First-principles data

PET-OMat-S (machine-learned potential) predicts that monoclinic CuGaSSe (Cc, no. 9) (+1.5% equibiaxial strain in (001)) has an energy relative to the unstrained structure of 2.413 meV per atom and an average in-plane stress (σ_xx + σ_yy)/2 (tensile > 0) of 1.206 GPa.

PET-OMAD-S (machine-learned potential) gives orthorhombic WCoSi (Amm2, no. 38) (uniaxial strain ε = +1.6% along [010]) an energy relative to the unstrained structure of 3.146 meV per atom and a tension-positive uniaxial stress of 5.087 GPa.

CHGNet 0.3.0 (machine-learned potential) gives CuPt-ordered GaAlAs2 (R3m, no. 160) ([0001] axis strained by +3%, remaining dimensions unchanged) an energy relative to the unstrained structure of 4.637 meV per atom and a tension-positive uniaxial stress of 2.052 GPa.

GFN1-xTB (tight binding) predicts that rhombohedral Si2GeSn (R3m, no. 160) (-3.6% equibiaxial strain in (0001)) has an energy relative to the unstrained structure of 29.75 meV per atom and an average in-plane stress (σ_xx + σ_yy)/2 (tensile > 0) of -5.214 GPa.

SevenNet-l3i5 (machine-learned potential) gives zinc-blende CdS (F-43m) (+3% biaxial strain in the (111) plane, other dimensions held) an energy relative to the unstrained structure of 17.05 meV per atom and an average in-plane stress (σ_xx + σ_yy)/2 (tensile > 0) of 3.284 GPa.

EAM (force field) gives hexagonal NiFe (P-6m2, no. 187) (uniaxial strain ε = -0.8% along [1-100]) an energy relative to the unstrained structure of 0.226 meV per atom and a tension-positive uniaxial stress of -0.846 GPa.

DFT (PBE) predicts that spinel ZnIn2O4 (uniaxial strain ε = -1.2% along [001]) has an energy relative to the unstrained structure of 0.778 meV per atom and a tension-positive uniaxial stress of -1.437 GPa.

PET-OMat-S (machine-learned potential) predicts that orthorhombic MgV2O4 (Imma, no. 74) (+3% shear deformation between [100] and [001]) has an energy relative to the unstrained structure of 3.312 meV per atom and a shear stress of 2.869 GPa.

Stillinger-Weber (force field) predicts that wurtzite CdSe (uniaxial strain ε = +1% along [0001]) has an energy relative to the unstrained structure of 0.757 meV per atom and a tension-positive uniaxial stress of 0.875 GPa.

MACE-MPA-0 (machine-learned potential) predicts that monoclinic NiCu3 (C2/m, no. 12) (+0.75% equibiaxial strain in (001)) has an energy relative to the unstrained structure of 0.670 meV per atom and an average in-plane stress (σ_xx + σ_yy)/2 (tensile > 0) of 1.214 GPa.

rigid-ion Morse (force field) gives tetragonal perovskite BaTiO3 (+2% equibiaxial strain in (110)) (remark: doubtful) an energy relative to the unstrained structure of 10.67 meV per atom and an average in-plane stress (σ_xx + σ_yy)/2 (tensile > 0) of 6.450 GPa.

rev-vdW-DF2 gives PHF2 (P212121) (-2% biaxial strain in the (001) plane) an energy relative to the unstrained structure of 0.914 meV per atom and an average in-plane stress (σ_xx + σ_yy)/2 (tensile > 0) of -0.534 GPa.

GFN1-xTB (tight binding) gives monoclinic Ga2Al2As3Bi (Pm, no. 6) (+1.5% equibiaxial strain in (001)) an energy relative to the unstrained structure of 3.191 meV per atom and an average in-plane stress (σ_xx + σ_yy)/2 (tensile > 0) of 1.245 GPa.

PET-OMat-S (machine-learned potential) gives MnZn5O6 (P3m1) (+3% uniaxial strain along [11-20], other dimensions held) an energy relative to the unstrained structure of 6.352 meV per atom and a tension-positive uniaxial stress of 5.233 GPa.

GFN1-xTB (tight binding) predicts that epsilon-Ti2N (P42/mnm) (-0.5% biaxial strain in the (001) plane) has an energy relative to the unstrained structure of 0.324 meV per atom and an average in-plane stress (σ_xx + σ_yy)/2 (tensile > 0) of -1.345 GPa.

PET-MAD-S 1.6 (machine-learned potential) predicts that ZnIn2Se4 (Aem2) (+1.2% biaxial strain in the (001) plane) has an energy relative to the unstrained structure of 1.180 meV per atom and an average in-plane stress (σ_xx + σ_yy)/2 (tensile > 0) of 0.570 GPa.

PBE+D3(BJ) predicts that monoclinic SnSSe (C2/m, no. 12) (uniaxial strain ε = -2% along [010]) has an energy relative to the unstrained structure of 3.340 meV per atom and a tension-positive uniaxial stress of -2.177 GPa.

rev-vdW-DF2 gives BiAlSb2Te6 (R3m) (+2.4% biaxial strain in the (0001) plane, other dimensions held) an energy relative to the unstrained structure of 9.599 meV per atom and an average in-plane stress (σ_xx + σ_yy)/2 (tensile > 0) of 1.930 GPa.

SevenNet-l3i5 (machine-learned potential) gives rhombohedral MgCdSn2O6 (R3, no. 146) (-1% equibiaxial strain in (0001)) an energy relative to the unstrained structure of 2.401 meV per atom and an average in-plane stress (σ_xx + σ_yy)/2 (tensile > 0) of -3.104 GPa.

DFT (PBE) predicts that tetragonal LuBi2O4Cl (P4/mmm, no. 123) (-0.5% equibiaxial strain in (001)) has an energy relative to the unstrained structure of 0.774 meV per atom and an average in-plane stress (σ_xx + σ_yy)/2 (tensile > 0) of -1.235 GPa.

PET-OMat-S (machine-learned potential) gives Mo6PtAl (Pm-3) (+1.6% biaxial strain in the (110) plane, other dimensions held) an energy relative to the unstrained structure of 11.37 meV per atom and an average in-plane stress (σ_xx + σ_yy)/2 (tensile > 0) of 7.152 GPa.

PET-OMAD-S (machine-learned potential) predicts that rhombohedral Na2TiMoO6 (R3, no. 146) (-3% equibiaxial strain in (0001)) has an energy relative to the unstrained structure of 16.94 meV per atom and an average in-plane stress (σ_xx + σ_yy)/2 (tensile > 0) of -8.458 GPa.

PBE+D3(BJ) predicts that hexagonal WS2 (P6_3/mmc, no. 194) (+1.5% equibiaxial strain in (0001)) has an energy relative to the unstrained structure of 7.184 meV per atom and an average in-plane stress (σ_xx + σ_yy)/2 (tensile > 0) of 4.290 GPa.

PET-OMAD-S+D3(BJ) (machine-learned potential) gives rhombohedral InGaO3 (R-3, no. 148) ((0001) in-plane biaxial strain of +3.6%, no out-of-plane cell relaxation) an energy relative to the unstrained structure of 39.68 meV per atom and an average in-plane stress (σ_xx + σ_yy)/2 (tensile > 0) of 14.71 GPa.